HfMnH7 (R3m) / DFT-PBE / enthalpy of formation: -0.15 eV atom⁻¹
ScRbO$_2$ (R-3m, #166) / DFT (r2SCAN) / enthalpy of formation: -2.93 eV atom⁻¹
TlNO2 (Cmc21) / DFT (r2SCAN) / enthalpy of formation: -0.43 eV atom⁻¹ [observed: TlNO2 (cubic, Pm-3m): formation enthalpy -142 kJ/mol (298 K)]
Au$_3$CsTe$_2$ (P6$_3$/mmc, #194) / DFT (r2SCAN) / enthalpy of formation: -0.40 eV atom⁻¹
Ta3C2N (P-3m1) / DFT (r2SCAN) / enthalpy of formation: -0.80 eV atom⁻¹
Ir$_3$Ca$_2$Li (R-3m, #166) / DFT (r2SCAN) / enthalpy of formation: -0.45 eV atom⁻¹
NpCoB4 (I4/mmm) / DFT (r2SCAN) / enthalpy of formation: -0.53 eV atom⁻¹
RbInC$_2$O$_6$ (R-3m, #166) / r²SCAN+rVV10 / enthalpy of formation: -1.74 eV atom⁻¹
Sr$_2$FeO$_5$B (Pnma, #62) / DFT (r2SCAN) / enthalpy of formation: -2.68 eV atom⁻¹
rhombohedral NiF$_3$ (R-3c, #167) / DFT-PBE / enthalpy of formation: -1.59 eV atom⁻¹
Mg3Ta6O11 (P-3m1), no spin / DFT (r2SCAN) / enthalpy of formation: -2.62 eV atom⁻¹
Th$_7$Ce (Fm-3m, #225) / DFT (r2SCAN) / enthalpy of formation: 0.01 eV atom⁻¹
Mg3Pt5O12 (Pmmm), no spin / DFT (r2SCAN) / enthalpy of formation: -1.30 eV atom⁻¹
InRbSb$_2$ (P4$_2$/ncm, #138) / r²SCAN+rVV10 / enthalpy of formation: -0.40 eV atom⁻¹
LiBa2Ca2N3 (P3m1) / rev-vdW-DF2 / enthalpy of formation: -0.68 eV atom⁻¹
CrAu$_2$O$_4$ (I4$_1$/amd, #141) / DFT-PBE / enthalpy of formation: -0.94 eV atom⁻¹
GaFeRu$_2$ (P4/mmm, #123) / DFT (r2SCAN) / enthalpy of formation: -0.19 eV atom⁻¹
Co3Ni2Rh (P-62m) / DFT (r2SCAN) / enthalpy of formation: -0.02 eV atom⁻¹
Cr$_3$KS$_5$ (P2$_1$/m, #11) / DFT (r2SCAN) / enthalpy of formation: -1.17 eV atom⁻¹
Al$_5$RhLu$_3$ (P-62m, #189) / DFT (r2SCAN) / enthalpy of formation: -0.70 eV atom⁻¹
EuRhCu4 (P-6m2) / DFT (r2SCAN) / enthalpy of formation: -0.18 eV atom⁻¹
Ag$_2$K$_2$F$_9$ (Cm, #8) / DFT (r2SCAN) / enthalpy of formation: -1.74 eV atom⁻¹
HgFe2Se4 (Pc) / r²SCAN+rVV10 / enthalpy of formation: -0.29 eV atom⁻¹
InCa$_3$Sb$_3$ (Pnma, #62) / r²SCAN+rVV10 / enthalpy of formation: -1.00 eV atom⁻¹